Computed values

1. diamond cubic Si, Zr<sub>i</sub> defect, charge 0, spin 1, about C3v symmetry, nucleus: Si with 4 Si at 2.31 to 2.47 Å and 1 Zr at 2.53 Å, 2.53 Å from the atom with the most spin, mean of 3 alike: DD-PBE0 on HSE06 geometries (remark: the ground state is unsure; not fully relaxed; the isotropic part lacks core polarization) isotropic ²⁹Si hyperfine coupling a -10.3 MHz, axial ²⁹Si hyperfine coupling b (A∥ = a + 2b) -0.73 MHz